Calculations on the CoNiCu4 (11-20) surface [#156] (d_slab = 3.7 Å) with DFT-r2SCAN yield a magnetic moment of 0.5 μB per atom.

With DFT-PBEsol, we obtain for the Co2ZnAl3 (110) surface [#123] (d_slab = 6.1 Å) a magnetic moment of 0.1 μB per atom.

Calculations on the (100) surface of Fe5Pd7 [C2/m] (13.2 Å film) with r²SCAN+rVV10 yield a magnetic moment of 1.5 μB per atom.

Calculations on a slab cut parallel to the (001) plane of Fe2Pd8Au (thickness t ≈ 12 Å (ordered-cell indices), Pt substitution at the outermost Pd sites) with HSE12s (remark: doubtful: the cells may be in different spin or electronic states, so their differences needn't come from the stated change) yield a magnetic moment of 0.9 μB per atom.

Calculations on PbRuTeO6 [#149] with DFT-PBEsol yield a magnetic moment of 0.2 μB per atom.

Calculations on the TbNi2Ge2 (100) surface [#139] (d_slab = 4.0 Å) with DFT-PBEsol yield a magnetic moment of 1.2 μB per atom.

With DFT-PBEsol, we obtain for MnGaAl [#38] a magnetic moment of 0.4 μB per atom.

Calculations on CsVAs2S7 [#5] with DFT-HSE06 yield a magnetic moment of 0.2 μB per atom.

Calculations on the TlMnSbI6 (11-20) surface [#149] (d_slab = 7.5 Å) with DFT-HSE06 yield a magnetic moment of 0.6 μB per atom.

Calculations on the Cr4AlGeC2 (11-20) surface [#187] (d_slab = 4.3 Å) with DFT-PBEsol yield a magnetic moment of 0.3 μB per atom.

Calculations on the MnAlSi (001) surface [#129] (d_slab = 11.4 Å) with DFT-HSE06 yield a magnetic moment of 1.1 μB per atom.

Calculations on the (0001) facet of Fe3Si (triiron silicide) [#194] (d_slab = 4.1 Å) with vdW-DF-C09 yield a magnetic moment of 1.4 μB per atom.

With rev-vdW-DF2, we obtain for NiC2N2SeS [Cm] a magnetic moment of 0.3 μB per atom.

Calculations on the MnNiCu2 (100) surface [#119] (d_slab = 7.2 Å) with r²SCAN+rVV10 yield a magnetic moment of 1.2 μB per atom.

With MGGAC, we obtain for the Fe3N2 (001) surface [#62] (d_slab = 22.0 Å) a magnetic moment of 1.7 μB per atom.

Calculations on the L12 MnPt3 (311) surface (d_slab = 3.5 Å) with DFT-HSE06 yield a magnetic moment of 1.3 μB per atom.

With HSE03, we obtain for the (100) surface of Cs2VF4 [I4/mmm] (8.5 Å film) (remark: not the ground state) a magnetic moment of 0.4 μB per atom.

With DFT-PBEsol, we obtain for a slab cut parallel to the (110) plane of ErPd2Sn (~9 Å thick, outermost Er replaced by Li) (remark: doubtful) a magnetic moment of 0.3 μB per atom.

Calculations on the VPd3 (0001) surface [#194] (d_slab = 6.6 Å) with DFT-PBEsol yield a magnetic moment of 0.2 μB per atom.

Calculations on Co3NiCu3 [#42] with DFT-PBEsol yield a magnetic moment of 0.7 μB per atom.

With DFT-PBEsol, we obtain for MnPd3Au2Ni6 [#25] (remark: doubtful) a magnetic moment of 0.6 μB per atom.

With DFT-r2SCAN, we obtain for the IrCo5Ni (100) surface [#107] (d_slab = 3.8 Å) a magnetic moment of 1.6 μB per atom.

Calculations on a (10-10) film of FePt2 (about 13 Å thick, with Mn for the outermost Fe) with DFT-HSE06 yield a magnetic moment of 1.5 μB per atom.

Calculations on the (001) facet of KMnCl3 (potassium manganese chloride) [#11] (d_slab = 8.0 Å) with DFT-HSE06 (remark: not the ground state) yield a magnetic moment of 1.0 μB per atom.